DFT results

When Mo13O33 (P1) is calculated with r2SCAN+U, the effective mass of holes at 2° to the a-axis is 2.5 m_e, the effective mass of holes at 4° to the ac-plane normal is 16 m_e and the hole effective mass at 2 degrees from the direction perpendicular to the ab plane is 29 m_e.

We ran r2SCAN+rVV10 on Hg₃SbAsS₃ (P2₁/c) and found that its effective hole mass parallel to b is 0.32 m_e, its m* of holes at 19° from the c-axis is 1.0 m_e and its mh at 19° to the (100) plane normal is 4.8 m_e.

We ran r2SCAN+U on MnInVF6 (C2) and found that its effective mass of holes at an angle of 9° to [101̄] is 2.7 m_e, its effective hole mass parallel to b is 4.1 m_e and its effective mass of holes at an angle of 12° to [101] is 25 m_e.

When Cr₂PrCsO₈ (P3̄m1) is calculated with DFT (r2SCAN), the mh* (ab plane) is 3.7 m_e and the hole mass parallel to the c-axis is 24 m_e.

When ErTmO₂CN₂ (P3m1) is calculated with DFT (r2SCAN), the mh* (ab plane) is 2.6 m_e and the hole mass parallel to the c-axis is 3.8 m_e.

We ran DFT (r2SCAN) on Nb₁₀Sr₂₂O₄₇ (P1) and found that its hole effective mass at 5° from the b axis is 4.1 m_e and its mh at 5° to the (100) plane normal is 18 m_e.

We ran r2SCAN+U on Ti₈Gd₇O₂₆ (P1) and found that its effective hole mass parallel to b is 10 m_e.

When BaGeSe3 (C2/m) is calculated with r2SCAN+rVV10, the effective mass of holes at an angle of 11° to [101̄] is 0.37 m_e, the effective hole mass parallel to b is 1.6 m_e and the effective mass of holes at an angle of 30° to [101] is 5.3 m_e.

When C₁₈H₁₅NO₂ (P1̄) is calculated with r2SCAN+rVV10, the effective mass of holes at an angle of 19° to [111] is 5.2 m_e, the m* of holes at 14° from the c-axis is 24 m_e and the effective mass of holes at an angle of 17° to [11̄1̄] is 49 m_e.

When Ba3Cu2HgO6 (P4/mmm) is calculated with DFT (r2SCAN), the mh* (ab plane) is 0.33 m_e.

When Gd₅O₁₀Te₂Cl₃ (C2/m) is calculated with DFT (r2SCAN), the effective hole mass parallel to b is 0.81 m_e.

We ran r2SCAN+rVV10 on Mg₂Sr₂Sb₃ (C2/m) and found that its effective hole mass parallel to b is 0.19 m_e, its m* of holes at 17° from the c-axis is 0.79 m_e and its mh at 17° to the (100) plane normal is 3.2 m_e.

When Ir₂Li₃H₉ (P6₃/mmc) is calculated with DFT (r2SCAN), the mh* (ab plane) is 3.9 m_e and the hole mass parallel to the c-axis is 3.7 m_e.

When SnAgNaBr₆ (P312) is calculated with r2SCAN+rVV10, the mh* (ab plane) is 2.4 m_e and the hole mass parallel to the c-axis is 2.0 m_e.

When Hg3ZrS2Cl6 (P-3m1) is calculated with r2SCAN+rVV10, the mh* (ab plane) is 1.8 m_e and the hole mass parallel to the c-axis is 1.6 m_e.

When CrCuF₆ (R3̄) is calculated with r2SCAN+U, the mh* (ab plane) is 3.4 m_e and the hole mass parallel to the c-axis is 2.6 m_e.

When W₂AgYO₈ (P2/c) is calculated with DFT (r2SCAN), the m* of holes at 8° from the c-axis is 1.6 m_e, the mh at 8° to the (100) plane normal is 3.2 m_e and the effective hole mass parallel to b is 11 m_e.

We ran DFT (r2SCAN) on CeRa₂O₄ (Pbam) and found that its hole effective mass along a is 2.7 m_e, its hole mass parallel to the c-axis is 4.5 m_e and its effective hole mass parallel to b is 6.3 m_e.

We ran DFT (r2SCAN) on Ba₄OF₆ (P6₃mc) and found that its mh* (ab plane) is 20 m_e.

We ran r2SCAN+rVV10 on ordered CdTe₀.₇₅Se₀.₂₅ (R3m) and found that its mh* (ab plane) is 0.48 m_e and its hole mass parallel to the c-axis is 3.6 m_e.

When PuNa₂O₃ (C2/c) is calculated with DFT (r2SCAN), the effective hole mass parallel to b is 1.8 m_e and the hole effective mass along a is 3.2 m_e.

We ran r2SCAN+U on TaMnLi₃O₆ (C2) and found that its effective hole mass parallel to b is 2.5 m_e, its hole effective mass at 18 degrees from the direction perpendicular to the ab plane is 2.7 m_e and its effective mass of holes at 18° to the a-axis is 6.8 m_e.

When Ac₂ClF₅ (Immm) is calculated with DFT (r2SCAN), the effective hole mass parallel to b is 6.3 m_e, the hole mass parallel to the c-axis is 9.0 m_e and the hole effective mass along a is 28 m_e.

When AuAc₂P₂O (C2/m) is calculated with DFT (r2SCAN), the effective hole mass parallel to b is 0.16 m_e, the effective mass of holes at 15° to the a-axis is 0.55 m_e and the hole effective mass at 15 degrees from the direction perpendicular to the ab plane is 3.6 m_e.